r2SCAN predicts that Ti3IrO in Cmcm has a volumetric mass density of 8.71 g/cm^3, an energy relative to competing phases of 0 meV/atom, a cohesive energy of 6.39 eV per atom and a total density of states (TDOS) at EF of 0.66 per eV per atom.
r2SCAN gives Gd3Ni8Sn4 in P63mc, no. 186 a volumetric mass density of 9.28 g/cm^3, an energy relative to competing phases of 3 meV/atom, a cohesive energy of 4.60 eV per atom and a total density of states (TDOS) at EF of 0.85 per eV per atom.
r2SCAN gives Rb3Ga2As2 in Immm, no. 71 a volumetric mass density of 3.99 g/cm^3, an energy relative to competing phases of -4 meV/atom, a cohesive energy of 2.47 eV per atom and a total density of states (TDOS) at EF of 0.34 per eV per atom.
r2SCAN predicts that CaCo2H6 in Pmma, no. 51 has a volumetric mass density of 3.73 g/cm^3, an energy relative to competing phases of 80 meV/atom, a cohesive energy of 3.07 eV per atom and a total density of states (TDOS) at EF of 0.15 per eV per atom.
r2SCAN+U gives CuZnW2O8 in P1, no. 1 a volumetric mass density of 7.83 g/cm^3 and an energy relative to competing phases of 10 meV/atom.
r2SCAN gives Cu2Al2Te3S in C2, no. 5 a volumetric mass density of 4.98 g/cm^3, an energy relative to competing phases of 34 meV/atom and a cohesive energy of 3.62 eV per atom.
r2SCAN predicts that LiMgSb in P63mc has a volumetric mass density of 3.47 g/cm^3 and a cohesive energy of 2.57 eV per atom.
r2SCAN gives wurtsalt ZnZrN2 in P3m1, no. 156 a volumetric mass density of 6.24 g/cm^3, an energy relative to competing phases of -57 meV/atom and a cohesive energy of 5.31 eV per atom.
When GeTe (R3m) is measured, the density is 6.14 g/cm³. rev-vdW-DF2 gives α-GeTe in R3m a volumetric mass density of 6.03 g/cm^3 and an energy relative to competing phases of -52 meV/atom.
r2SCAN+rVV10 predicts that CrSCl in Pmmn has a volumetric mass density of 3.32 g/cm^3, an energy relative to competing phases of 0 meV/atom and a cohesive energy of 4.01 eV per atom.
r2SCAN predicts that BaSbO2Cl in Cmcm, no. 63 has a volumetric mass density of 5.15 g/cm^3, an energy relative to competing phases of -49 meV/atom and a cohesive energy of 4.64 eV per atom.
PBEsol predicts that CaZn2 in P63/mmc has a volumetric mass density of 4.98 g/cm^3, an energy relative to competing phases of 8 meV/atom and a total density of states (TDOS) at EF of 0.47 per eV per atom.
r2SCAN predicts that PuTl7 in Fm-3m, no. 225 has a volumetric mass density of 12.10 g/cm^3, an energy relative to competing phases of 24 meV/atom, a cohesive energy of 2.31 eV per atom and a total density of states (TDOS) at EF of 0.84 per eV per atom.
As measured, Co3(AsO4)2·8H2O (C2/m) has a density of 3.06 g/cm³ (erythrite, from specific gravity). r2SCAN+U+rVV10 predicts that erythrite (Co3(AsO4)2·8H2O) has a volumetric mass density of 3.27 g/cm^3 and an energy relative to competing phases of -20 meV/atom.
r2SCAN predicts that LuAuGe in P63mc, no. 186 has a volumetric mass density of 12.35 g/cm^3, an energy relative to competing phases of -66 meV/atom, a cohesive energy of 4.70 eV per atom and a total density of states (TDOS) at EF of 0.11 per eV per atom.
r2SCAN gives Ti3V2Mn3 in R3m, no. 160 a volumetric mass density of 6.03 g/cm^3, an energy relative to competing phases of 52 meV/atom, a cohesive energy of 4.23 eV per atom and a total density of states (TDOS) at EF of 0.94 per eV per atom.